Calculations on the second transition state in the aqueous cleavage of the Si-O bond of SiF-O at a corner of the prism Si6O9, on the edge between its two triangles, whose other corners bear H (a cluster model of SiO2) by OH⁻ (3 further explicit waters, etchant at 1 mol/L, associative path; at this point: Si-O breaks) with B3LYP-D4/C-PCM yield a Si–O distance to the leaving group of 2.401 angstrom and an imaginary frequency magnitude of 135 cm^-1.

Calculations on an O vacancy near the interface of HfO2 on Si(001) (1.1 Å into the amorphous HfO2 from interface 1, the upper (001) face of Si against HfO2, total charge 0, reaction: the O vacancy + H2 → 2 H on its cations) with HISS + transition-state theory with a kT/h prefactor (remark: one path at one site in one model; the bonds that change differ from those named; an end point may not be fully relaxed; more than one step, with one saddle converged; the path dips below its end; not checked against measurements) yield a log10 k_−1 (k_−1 in s⁻¹, reverse step, ZPE-corrected) at 125 °C of -1.0 and a log10 k_−1 (k_−1 in s⁻¹, reverse step, ZPE-corrected) at 400 °C of 4.9.

With r2SCAN molecular dynamics, we obtain for a recoiling Hf atom in hafnium oxide (m-phase (baddeleyite), a < b < c, β = 99°, 7 oxygen neighbours, supercell of 192 atoms at 0 K, launched along [-0.66 0.46 -1], 10° from pointing at a bonded neighbour, closest approach of the path line 0.4 Å to the O atom 2.2 Å ahead) a max. KE of any other atom (E_PKA = 42.8 eV) of 7.3 eV, a max. KE of any other atom (E_PKA = 51.4 eV) of 9.2 eV, a max. KE of any other atom (E_PKA = 56.3 eV) of 10.3 eV and a max. KE of any other atom (E_PKA = 61.6 eV) of 11.5 eV.

Calculations on InGaZnO4 (R3m) with Ta on 11.1% of the Zn sites (1.4×10²¹ cm⁻³) (crystal with Ga and Zn in separate layers, periodic array of neutral dopants, at the undoped r2SCAN lattice, site symmetry m, no spin-orbit coupling) with DFT (r2SCAN) (remark: not checked against measurements; another form is close in energy, and other methods may prefer it) yield an electron–dopant scattering potential (rms matrix element × cell volume) for states 0.73 Å⁻¹ apart and 1.51 eV from the band edge of 17 eV Å³.

Calculations on O on N's site next to a vacancy of N in BN in F-43m (in the lowest form on its migration path) with DFT (r2SCAN) (remark: the pair may not be bound; a rival form or path lies close; not checked against measurements) yield a min eig(P_ij), elastic dipole tensor, q = +2, E_F − E_VBM = 0 (positive for expansion) of -0.7 eV, a median eigenvalue of P_ij for q = +2 and E_F = E_v (positive = lattice expansion) of -0.1 eV and a most positive principal value of the elastic dipole tensor for charge state +2, Fermi level pinned at the VBM (positive for an expansive defect) of 0.7 eV.

With DFT (r2SCAN), we obtain for I trapped at a vacancy of Ru in cubic ruthenium monosilicide in Pm-3m (I neighboring 8 Si and 6 Ru, vacancy creation included, reference states: I2(g) for added I, elemental ruthenium for removed Ru) (remark: not checked against measurements) an energy of solution ΔE_sol (ZPE not included) of 9.61 eV and a solution energy E_sol including zero-point energy of 9.63 eV.

With r2SCAN+rVV10, we obtain for the added Zr atom (originally bonded to 6 F) carrying 1 NMe3 on β-ZrF4(100) with one added ZrF4 unit (1.54 nm² cell) a Bader charge of the Zr atom of 2.81 e, a total Bader charge of the ligands of 0.18 e, a Zr atom outward displacement of 0.12 angstrom, a shortest Zr-surface bond distance, d_min of 2.13 angstrom and a number of unbroken bonds between the Zr atom and the surface of 4.

Calculations on the etch step (*P)2(*PBr)InBr → the surface without it + InBr(g) (InBr leaving; once the site has reacted with 1 Br2) on clean (110) surface of InP (surface unit cell of 1.47 nm²) with HSE06-D3(BJ)//r2SCAN+rVV10 (remark: not checked against measurements) yield a reaction energy including product desorption of 3.15 eV.

Calculations on gaseous TiOF2 (name: difluorooxotitanium) with binary-encounter-Bethe (BEB) theory on G0W0 levels//ωB97X-D3(BJ) (remark: not checked against measurements) yield a total ionisation cross section σ_ion for 15 eV electrons of 0.259 Å², a total ionisation cross section σ_ion for 20 eV electrons of 1.59 Å², a total ionisation cross section σ_ion for 30 eV electrons of 3.71 Å², a total ionisation cross section σ_ion for 50 eV electrons of 5.88 Å², a total ionisation cross section σ_ion for 70 eV electrons of 6.82 Å² and a total ionisation cross section σ_ion for 100 eV electrons of 7.23 Å².

Calculations on a free-standing 0.61 nm diameter [0001] nanowire of hexagonal vanadium disilicide in P6_222 (15 atoms/cell, cell formula V5Si10) with PBEsol on rescaled r2SCAN geometries (remark: partly reconstructed from the ideal cut; functionals differ widely on its moments; its moments gain little, and may vanish with more k-points) yield a largest local magnetic moment on any atom of 0.22 μB, an algebraically smallest magnetic moment on any atom (largest moment defined as positive) of -0.01 μB and a Σμ_i over all atoms in the 15-atom cell of 0.36 μB.

Calculations on the reaction Ru(acac)2(CO)2* + H* → Ru(acac)(CO)2* + Hacac* on Ru(10-15) (Hacac: acetylacetone (enol), acac: acetylacetonate) with r2SCAN+rVV10//rev-vdW-DF2 (remark: the same calculation in rev-vdW-DF2 missed its lab check; a lower path, on which other bonds change too, may exist; the barrier may be far too high, as the path may not begin at the reactant's lowest pose; only an estimate, as no saddle converged) yield an activation barrier with respect to the separately adsorbed reactants of 0.76 eV.

Calculations on one impact of a neutral 25 eV Ar atom on H-terminated Si(100)-(2×1) with 6.8 H per nm² replaced by F (normal incidence at 0 K, aimed 0.1 Å off the highest Si, the path missing an F 1.5 Å above the top by 0.59 Å and a top-level Si by 0.10 Å, z measured downward from the host's highest atom, negative above it) with r2SCAN molecular dynamics (remark: one trajectory, not a mean) yield a ΔPE at 42.3 fs of 5.19 eV, a ΔPE at 61.7 fs of 8.53 eV, a ΔPE at 101.8 fs of 12.46 eV, a ΔPE at 141.9 fs of 16.72 eV, a ΔPE at 210.9 fs of 14.54 eV and a ΔPE at 243.9 fs of 13.43 eV.

Calculations on phosphorus substituting for aluminum at the coincidence interface of Al3Sc(111) with N-terminated wurtzite-type AlN(000-1) (solute coverage 1 atom per 1.16 nm², 4:13 coincidence cell, 13.9° rotation, AlN strained 3.2% and 3.2%) with RPBE (remark: the same calculation in r2SCAN missed its lab check; an idealized interface, with no sites tried inside the AlN; the fracture surfaces are metastable; the conductor would break within itself first) yield a Rice-Wang change in work of separation per solute atom, solute on the Al3Sc fracture surface (negative if embrittling) of -0.91 eV.

With DFT (r2SCAN), we obtain for interstitial gold diffusion in trigonal divanadium nitride in P-31m (remark: not checked against measurements) a migration energy in the (001) plane of 2.50 eV, a migration barrier in all three dimensions of 3.25 eV and a dissolution energy of Au at the rate-limiting saddle point (reference: bulk gold) of 8.61 eV.

Calculations on the product complex of the gas-phase ligand exchange Pt(acac)2 + SiH2Cl2 → PtH(acac) + SiHCl2OC(CH3)(CHC(CH3)(O)) (singlet; acac: acetylacetonate) with ωB97X-D3(BJ) yield a Pt-O bond length (bond that breaks during the reaction) of 2.80 angstrom, a Mayer bond order for the platinum–oxygen bond that undergoes cleavage in the reaction of 0.00, a Si-H bond length (bond that breaks during the reaction) of 2.82 angstrom, a Mayer bond order for the silicon–hydrogen bond that undergoes cleavage in the reaction of 0.02, a d(Pt–H) for the bond formed by the reaction of 1.52 angstrom and a Mayer bond order (MBO) of the Pt–H bond created during the reaction of 0.95.

Calculations on the aqueous cleavage of the Si-O bond of Si(OH)2-O in the ring Si(OH)2O(SiH2O)4 (a cluster model of SiO2) by OH⁻ with N(CH3)4⁺ (1 M pre-complexed etchant, +3 explicit H2O, associative route) with ωB97M-V/SMD//B3LYP-D4 (remark: this method missed its lab check) yield a relative electronic energy of the pre-reactive complex (separated reactants set to zero) of -108.3 kJ/mol, a ΔE_elec of TS1 (Si–O formation, H transfer) vs. separated reactants of -53.8 kJ/mol, an E_el(adduct intermediate) − E_el(separated reactants) of -111.4 kJ/mol, an electronic energy of the silicon–oxygen bond cleavage transition state (TS2) referenced to the infinitely separated reactants of -76.3 kJ/mol and a ΔE_elec of the product complex vs. separated reactants of -110.0 kJ/mol.